Computed values

Task: estimate the HSE06 hybrid DFT result for RbCoInCl6 in C2.
Answer: computed bandgap energy 4.37 eV

Task: estimate the r2SCAN meta-GGA result for Ca2TiPt4Ga3 in P-4m2 (remark: metallic, and in good metals electrons carry most of the heat).
Answer: Pugh's ratio B/G 3.17, longitudinal speed of sound 4.15 km/s, shear sound velocity 1.96 km/s, average elastic wave velocity v_m 2.20 km/s, Debye characteristic temperature 247 K and minimum lattice thermal conductivity 0.64 W/(m K)

Q: What does r2SCAN meta-GGA give for cubic copper(II) selenide in F-43m (remark: metallic, and in good metals electrons carry most of the heat)?
A: The Pugh's ratio B/G is 6.58, the longitudinal speed of sound is 3.99 km/s, the shear sound velocity is 1.42 km/s, the average elastic wave velocity v_m is 1.61 km/s, the Debye characteristic temperature is 176 K and the minimum lattice thermal conductivity is 0.51 W/(m K).

Q: What does r2SCAN+rVV10 give for monoclinic K3AcBi2S6 in C2/m?
A: The effective mass of electrons is 0.92 m_e.

Task: estimate the r2SCAN meta-GGA result for hexagonal Ti6MnSe2 in P-62m.
Answer: computed bandgap energy 0.00 eV

Task: estimate the r2SCAN+rVV10 result for trigonal GaGeAsS in P3m1.
Answer: Ga 4s orbital occupancy per atom 1.1, mean energy of the filled gallium 4s states measured from the valence band edge -7.73 eV, Ga 4p orbital occupancy per atom 1.7, Ge 4s orbital occupancy per atom 1.3, mean energy of the filled germanium 4s states measured from the valence band edge -9.22 eV and Ge 4p orbital occupancy per atom 2.6

Q: What does r2SCAN meta-GGA give for hexagonal Ta2V3Ir in P63/mmc?
A: The B_0 is 245 GPa.

Task: estimate the r2SCAN meta-GGA result for La8Mg2Al in C2/m.
Answer: V/N 33.7 Å^3/atom

Q: What does r2SCAN meta-GGA give for orthorhombic Y2NiB10 in Pbam?
A: The 400–700 nm absorption cross section per volume of a sphere in water in the small-particle limit is 16 μm²/μm³ and the 700–1350 nm absorption cross section per volume of a sphere in water in the small-particle limit is 8.9 μm²/μm³.

Task: estimate the r2SCAN meta-GGA result for trigonal MgPtIrO6 in P-31c.
Answer: unsigned quadrupole coupling constant (QCC) of O 5.80 MHz and highest NQR transition frequency for O 1.64 MHz

Task: estimate the r2SCAN meta-GGA result for monoclinic Ca2AgAl in P21/m.
Answer: zz component of the Ag electric-field-gradient tensor in its principal axis system -7.76 ×10²¹ V/m², η_Q(Ag) 0.62, zz component of the Al electric-field-gradient tensor in its principal axis system -0.49 ×10²¹ V/m², η_Q(Al) 0.37, unsigned quadrupole coupling constant (QCC) of Al 1.74 MHz and highest NQR transition frequency for Al 0.509 MHz

Q: What does r2SCAN+U give for wolframite-type MnReO4 in P2/c?
A: The magnetic moment is 0.00 Bohr magnetons per atom.